{"formula": "Ni2ZrSc", "sg": "Fm-3m", "xc": "PBEsol", "incompressibility [GPa]": 137}
{"formula": "SnAuSb", "sg": "P3m1", "case": "neutral antisite Sn on the Sb sublattice, 27-atom host supercell, chemical potentials taken from the elemental phases", "xc": "r2SCAN", "defect formation enthalpy ΔH_f [eV]": -0.05}
{"formula": "ordered ZrS1.5Se0.5", "case": "sheet", "xc": "HSE06", "electron affinity χ [eV]": 5.09}
{"formula": "Cd3PCl3", "sg": "Pm", "case": "Li on the Cd site (site 2 of 3), substitution level 1/12", "xc": "r2SCAN", "substitution energy [eV]": -0.42}
{"formula": "BiAgPd6", "sg": "P4/mmm", "case": "neutral interstitial Bi, 32-atom host supercell, chemical potentials taken from the elemental phases", "xc": "PET-OMat-S (machine-learned potential)", "defect formation enthalpy ΔH_f [eV]": 2.97}
{"formula": "ZnCuPt2Sc4", "case": "(11-20) film, ~9 Å thick ({110} of the parent cubic lattice), outermost Cu replaced by Ni", "xc": "HSE12s", "work function [eV]": 3.65}
{"formula": "InGaAl2BSb5", "sg": "Cm", "xc": "r2SCAN", "mean nearest-neighbour (NN) distance of aluminum for a coordination number of 4 [Å]": 2.667, "mean nearest-neighbour (NN) distance of boron for a coordination number of 4 [Å]": 2.392}
{"formula": "Ni2Pt4CoFe", "sg": "I4/mmm", "xc": "EAM (force field)", "remark": "without LO-TO splitting", "highest-frequency Γ mode without LO–TO splitting [cm-1]": 243}
{"formula": "Tl2ZrCl4Br2", "sg": "C2/m", "xc": "PBEsol", "computed electronic band gap [eV]": 2.84}
{"formula": "CaMnIn4Se8", "sg": "R3m", "case": "S substituting for Se (next to 4 In), 1 in 16", "xc": "r2SCAN", "substitution energy [eV]": 0.00}
{"formula": "MgAgAs-type PtTiGe", "case": "W on the Ti site, substitution level 1/8", "xc": "r2SCAN", "total spin magnetic moment of the cell [μ_B]": 1.998, "largest local magnetic moment (spin contribution) [μ_B]": 0.998}
{"formula": "Al2AgTe4", "sg": "P-42m", "case": "neutral Ag vacancy, 28-site supercell", "xc": "r2SCAN+SOC", "density of electronic states g(E) within roughly 0.4 eV on either side of the Fermi level [states/eV per atom]": 0.196}
{"formula": "ordered Hf0.5Ti0.5Zn", "sg": "P4/mmm", "case": "neutral antisite Ti on the Zn sublattice, 32-site supercell", "xc": "r2SCAN+D3(BJ)-ATM", "remark": "doubtful: the moment doesn't fit the electron count, so bands are partly filled on this k-mesh", "total spin magnetic moment of the cell [μ_B]": 1.755, "largest local magnetic moment (spin contribution) [μ_B]": 1.405}
{"formula": "KCdBiCl6", "sg": "P312", "case": "(11-20) surface, 3.5 Å film", "xc": "HSE06", "surface energy [J/m2]": 0.17}
{"formula": "ZnPt9La3B2", "sg": "P-3m1", "case": "N on the B site, substitution level 1/4", "xc": "HSE06", "density of electronic states g(E) within roughly 0.4 eV on either side of the Fermi level [states/eV per atom]": 0.175}
{"formula": "Na5Cl4Br", "sg": "C2/m", "case": "(010) surface, 4.0 Å film", "xc": "PBEsol", "IP [eV]": 6.36}